First-principles data

| Formula | Symmetry | Case | Method | Remark | Result |
|---|---|---|---|---|---|
| SnPb2CGe2 | I-4m2 | - | rev-vdW-DF2 | doubtful: it includes the strain energy of another functional's geometry | ΔE_f 0.74 eV/atom |
| InAlAsSb | R3m | Ge substituting for As, 1 in 7 | GGA-PBE | - | electronic DOS in a window of about ±0.4 eV centered on the Fermi energy 0.131 states/eV per atom |
| rock-salt PbS(110) | - | thickness t = 10.4 Å | GGA-PBE | doubtful: it includes the strain energy of another functional's geometry | surface formation energy 0.45 J/m² |
| hexagonal PdSe | P63/mmc, hexagonal | - | GGA-PBEsol | - | electronic DOS in a window of about ±0.4 eV centered on the Fermi energy 0.530 states/eV per atom |
| HAlO2 | Pa-3 | (001) surface, 7.1 Å film | HSE06@PBE | - | E_vac − E_VBM 8.18 eV |
| trigonal Al3PAs2 | P3m1, trigonal | - | HSE | - | theoretical E_g 2.11 eV |
| hexagonal MoN | P63/mmc, hexagonal | W-for-Mo substitution (WMo) (site 1 of 2), biaxial ε_∥ = -0.8% on (0001), doping level 1/16 | GGA-PBEsol | - | electronic DOS in a window of about ±0.4 eV centered on the Fermi energy 0.402 states/eV per atom |
| ZrGeO4 | Cmmm | (010) surface, 16.7 Å film | GGA-PBEsol | - | surface formation energy 1.16 J/m² |
| monoclinic Ga3NPAs(010) | Cm, monoclinic | thickness t = 3.7 Å | GGA-PBEsol | - | conduction band minimum below the vacuum level 3.63 eV |
| alpha-BeO(11-20) | - | thickness t = 5.4 Å | GGA-PBE | - | E_vac − E_VBM 7.07 eV |
| NiSi | - | (100)-cut slab, slab thickness of about 8 Å | DFT-LDA | doubtful | electronic DOS in a window of about ±0.2 eV centered on the Fermi energy 0.543 states/eV per atom |
| tetragonal Gd2O2Se(101) | I4/mmm, tetragonal | thickness t = 3.6 Å | GGA-PBEsol | - | total magnetic moment per atom 2.80 μB/atom |
| trigonal Fe2Ni(10-11) | P-3m1, trigonal | thickness t = 7.9 Å | GGA-PBE | - | E_vac − E_F 4.65 eV |
| monoclinic ScInAl2N4 | P2/m, monoclinic | neutral Sc vacancy (VSc), cell size N_atoms = 32 | GGA-PBEsol | - | avg. 1NN radial relaxation around the defect (+ outward, − inward) 0.124 Å; displacement d_max of the most displaced host atom 0.130 Å |
| orthorhombic SiSn(100) | Imm2, orthorhombic | 8.4 Å layer with hydrogen surface passivation | r²SCAN | - | centre-to-centre vertical distance between the film's highest and lowest atoms other than hydrogen 6.539 Å; closest contact distance among atoms other than hydrogen 2.343 Å |
| aktashite (Cu6Hg3As4S12) | - | - | GGA-PBEsol | - | ΔE_f -0.23 eV/atom |